Simulation summary

short-circuited LaNiO3/PbZr0.5Ti0.5O3/LaNiO3 (001) capacitor with a tetragonal P4mm film and NiO2-terminated electrodes, 17 cation planes thick, ending in PbO, ordered alloy, cubic perovskite LaNiO3 strained to fit the film, abrupt single-domain model, planes counted from the interface that the polarization points away from by r²SCAN+rVV10 (remark: not checked against measurements; the electrode is strained by up to 5.1%) → out-of-plane component of the cation–anion relative polar displacement for cation layer 13 0.41 Å, out-of-plane component of the cation–anion relative polar displacement for cation layer 14 0.31 Å, out-of-plane component of the cation–anion relative polar displacement for cation layer 15 0.40 Å, out-of-plane component of the cation–anion relative polar displacement for cation layer 16 0.32 Å, out-of-plane component of the cation–anion relative polar displacement for cation layer 17 0.38 Å
bcc Mo(110) with one adsorbed F atom per cell, 112 Å² surface cell by r2SCAN meta-GGA (remark: not checked against measurements) → k∥-conserving fraction of electron reflection 0.83, interband reflection probability of electrons 0.16
tetragonal (P42/nmc) phase of ZrO2 doped with Yb on 18.8% of cation sites, with 4.69% of the O sites vacant for charge compensation, σ = 0, single SQS configuration, Zr26Yb6O61 by GGA-PBEsol (remark: the same calculation in r2SCAN+rVV10 missed its lab check; nearer to cubic than to tetragonal) → mean static dielectric constant at fixed strain 35.4, minimum principal static dielectric constant (clamped, constant strain) 32.2, intermediate principal static dielectric constant (strain-clamped) 34.5, highest principal component of the static clamped-strain permittivity 39.5
amorphous In-Ga-Zn oxide (In:Ga:Zn = 1:3:2), O atom (neighbours Ga at 1.82 Å (which has 4 O), Zn at 1.94 Å (4 O), Zn at 1.98 Å (4 O); 2.89 Å from the defect) at an O vacancy (charge +2; the missing O was bonded to 3 Ga; nearest metals Ga at 2.3 Å, Ga at 2.6 Å, Ga at 2.8 Å, Ga at 2.8 Å and Zn at 2.9 Å), 1 eV broadening, energy scale calibrated to ZnO's measured peak by LAK with a full core hole on r²SCAN geometries (remark: such values missed their lab check; a learned potential made the glass) → O K-edge absorption onset at a cross section of 0.25 Mb 532.08 eV, O K-edge XAS centroid (528–548 eV) 538.46 eV, O K-edge NEXAFS peak position (1st of 2) 534.5 eV, hν at the 2nd of 2 O K-edge absorption maxima 545.0 eV
bare a-InGaZnO4, C atom (in CH3; bonded to 3 H, and to Ga of the surface) of reacted GaMe3 (split into C2H6Ga (on O) and CH3 (on Ga)), adsorbed at a surface density of 0.86 × 10¹⁴ per cm² by r²SCAN on r²SCAN+rVV10 geometries (remark: one small patch, and a learned potential made the glass; other products may be lower) → C Bader charge (ground state) -0.45 e, final-state Bader charge of C, including the core-hole charge -1.22 e, increase in the adsorbate's Bader electron population with the core hole (an overestimate of the charge transfer) 0.38
bare (100) face of TiN, reaction C2H3O2* → CH3* + CO2 at a full inhibitor layer of acetic acid (bound by AcOH → C2H3O2* + ½ H2; 5.6 per nm²), supercell area of 1.78 nm² by r²SCAN+rVV10 (remark: this method missed its lab check on layers' densities and losses; a higher saddle may lie on the way) → activation energy 2.62 eV
zinc blende gallium monoarsenide, Ti_Ga, spin magnetic moments of 1 and 2 μB in charge states 0 and -1, respectively by r²SCAN + one-dimensional multiphonon theory with HSE06 coupling (remark: one charge would lose its carrier to a band; such values missed their lab check badly, and real capture can be far faster) → direct nonradiative multiphonon electron capture cross section at T = 300 K, initial charge state 0 5.2e-18 cm²
β-gallia (C2/m, monoclinic), Te_O, O site with 3 Ga ligands, mean bond length 1.91 Å, net spin moment 0 μB when the charge is +4 and 1 μB when it is +3 by HSE06 hybrid DFT (remark: the same atoms are lower as another defect; a lower electronic state was found; one charge is never the lowest (negative U); the host also self-traps holes; such energies were too low in their lab check) → photon energy of vertical emission on hole capture at charge +3, if radiative 0.07 eV
amorphous In-Ga-Zn oxide (In:Ga:Zn = 2:1:1), In atom (bonded to 5 O; 2.95 Å from the defect) at an O vacancy holding two H (charge +2; as one H on metal and a hydroxyl; the missing O was bonded to 4 In; nearest metals In at 2.0 Å, In at 2.3 Å, In at 2.4 Å, In at 2.7 Å and In at 3.6 Å) by LAK on r²SCAN geometries (remark: such values missed their lab check, which had only other elements; a learned potential made the glass) → ¹¹⁵In quadrupolar coupling constant C_Q 171 MHz
reaction Al(dmap)I2* → Al(dmap)I* + I* on Al/Ni-terminated NiAl(110), dmap: 1-dimethylamino-2-propoxide by harmonic transition-state theory on rev-vdW-DF2 (remark: this method missed its lab check on barriers; the barrier may be far too high, as the path may not begin at the reactant's lowest pose; the path may not begin at the reactant's pose; no saddle was found on the path) → log₁₀(k_−1/s⁻¹), reverse step, per site with θ = 1 for each reacting adsorbate, T = 300 °C 1.3, log10 γ at 300 °C, γ = reaction probability per gas-surface collision 0.0
reaction Rh(C2H4)2(acac)(g) + 9/4 HCHO(g) → Rh(s) + 7/2 C2H4(g) + 17/4 CO(g) + 11/4 H2(g), acac: acetylacetonate by optB88-vdW//rev-vdW-DF2 (remark: this method missed its lab check, putting depositions too far uphill) → E_elec(products) − E_elec(reactants) 4.36 eV, Gibbs free energy change at 200 °C for gaseous reactants and products each at 1 bar -1.52 eV, Gibbs free energy change at 300 °C for gaseous reactants and products each at 1 bar -2.57 eV, Gibbs free energy change at 400 °C for gaseous reactants and products each at 1 bar -3.61 eV
hexagonal BiCuCa (P63/mmc, hexagonal), r2SCAN-relaxed structure by PBEsol + Boltzmann transport with a constant mean free path (remark: the same calculation in r2SCAN missed its lab check; without dispersion, so weakly bound layers or chains may lie too far apart; its Fermi surface is small, so slight doping could change this greatly; it has a gap, or nearly one, in some functional, so may be no metal; the mean Hall coefficient's sign depends on the scattering that is assumed; so anisotropic that a polycrystal's value can lie far from the mean) → weak-field ordinary Hall coefficient at 295 K with the magnetic field along the a axis -107 ×10⁻¹⁰ m³/C, R_H (ordinary, B → 0, B ∥ c, T = 295 K, negative if electron-like) -1.95 ×10⁻¹⁰ m³/C, ordinary Hall coefficient R_0 in the weak-field limit at 295 K, averaged over directions (negative for electron-like carriers) -71.8 ×10⁻¹⁰ m³/C